Computed values

- CdZn2Se3, sheet: DFT-r2SCAN electron affinity χ 3.78 eV
- Ni5Cu2Au2 (space group Immm): EAM (force field) atomic volume 12.4 Å^3/atom
- FeIrMnGa (space group F-43m): DFT-PBEsol atomic volume 12.9 Å^3/atom
- Mn3ReO6 (010) surface (space group #14), 5.2 Å slab: DFT-r2SCAN (remark: not the ground state) average nearest-neighbor distance 1.883 Å, film thickness (nucleus to nucleus) 6.374 Å, closest atom–atom distance 1.689 Å
- V5Cr4Zn (space group P4/mmm), (101) surface, 11.4 Å film: r2SCAN+rVV10 surface energy per unit area 3.39 J/m²
- BaCu2GaS4 (space group I-42m): DFT-r2SCAN unit-cell parameter a 6.405 Å, lattice constant c 8.227 Å
- AgIn (10-10) surface (space group #191), 8.2 Å slab: DFT-r2SCAN average nearest-neighbor distance 2.856 Å, film thickness (nucleus to nucleus) 6.027 Å, closest atom–atom distance 2.832 Å
- Ga2GeTe (space group #122): DFT-PBEsol shear modulus (VRH average) 30.21 GPa, Young's modulus (Voigt–Reuss–Hill average) 75.81 GPa, elastic stiffness coefficient c11 79.06 GPa, elastic stiffness coefficient c12 38.28 GPa, elastic stiffness coefficient c13 36.94 GPa
- BeAl6P2As5 (space group #5), pair arrangement: intermediate: DFT-r2SCAN unit-cell parameter a 5.546 Å, cell parameter along the b axis 38.94 Å, lattice constant c 5.547 Å, closest separation of the Be atom pair 5.340 Å
- RbNa2ReO4 (space group #82): DFT-r2SCAN atomic volume 16.7 Å^3/atom
- B2PAs (space group I-42d), (110) surface, 8.2 Å film: DFT-HSE06 electron affinity χ 4.66 eV
- InGaPSb (space group #156): DFT-HSE06 theoretical largest energy gap near the Fermi level 0.646 eV, theoretical energy of the lowest unoccupied state relative to the highest occupied state 0.646 eV
- indium titanate (space group #63), neutral vacant titanium site, vs. pure elements, 32 atoms/cell: DFT-PBEsol formation enthalpy 12.20 eV
- Pd2Ni2Zn3 (110) surface (space group #166), 10.5 Å slab: DFT-PBEsol surface energy per unit area 1.71 J/m²
- cobalt monosilicide (space group #62): PBEsol+SOC DOS within ~0.2 eV of E_F 0.570 states/eV per atom, largest on-site spin moment 0.196 Bohr magnetons, highest atom-resolved orbital moment m_L in absolute value 0.006 Bohr magnetons
- PtNi2Cu3 (space group #156): HISS theoretical energy band gap 0.00 eV